{"formula": "Ag2ZnO2", "sg": "C2/c", "xc": "phonons at Γ and the response to a field (r2SCAN)", "static permittivity entered in the AMSET transport calculation": 7.5, "effective polar optical phonon energy [meV]": 48}
{"formula": "Bi2SeS2", "sg": "R3m, No. 160", "xc": "phonons at Γ and the response to a field (r2SCAN+rVV10)", "static permittivity entered in the AMSET transport calculation": 55.1, "effective polar optical phonon energy [meV]": 29}
{"formula": "Sb2Se2S", "sg": "Pnma, No. 62", "case": "temperature: 900, bands: hse06, carriers: electrons, doping: 19", "xc": "phonons at Γ and the response to a field (r2SCAN+rVV10)", "static permittivity entered in the AMSET transport calculation": 60.8, "effective polar optical phonon energy [meV]": 20}
{"formula": "kesterite Cu2ZnSiTe4", "case": "temperature: 900, bands: hse06, carriers: holes, doping: 19", "xc": "phonons at Γ and the response to a field (r2SCAN)", "static permittivity entered in the AMSET transport calculation": 12.5, "effective polar optical phonon energy [meV]": 25}
{"formula": "Cs2VSbO6", "sg": "Pnma, No. 62", "case": "temperature: 900, bands: hse06, carriers: electrons, doping: 19", "xc": "phonons at Γ and the response to a field (r2SCAN)", "static permittivity entered in the AMSET transport calculation": 7.8, "effective polar optical phonon energy [meV]": 28}
{"formula": "Sn4Te3Se", "sg": "Pm, No. 6", "case": "temperature: 900, bands: hse06, carriers: electrons, doping: 19", "xc": "phonons at Γ and the response to a field (r2SCAN+rVV10)", "static permittivity entered in the AMSET transport calculation": 36.4, "effective polar optical phonon energy [meV]": 16}
{"formula": "NaBiTe2", "sg": "Fd-3m, No. 227", "case": "temperature: 600, bands: hse06, carriers: holes, doping: 19", "xc": "phonons at Γ and the response to a field (r2SCAN+rVV10)", "static permittivity entered in the AMSET transport calculation": 45.5, "effective polar optical phonon energy [meV]": 16}
{"formula": "marcasite-type RuP2", "sg": "Pnnm", "xc": "phonons at Γ and the response to a field (r2SCAN)", "static permittivity entered in the AMSET transport calculation": 28.5, "effective polar optical phonon energy [meV]": 49}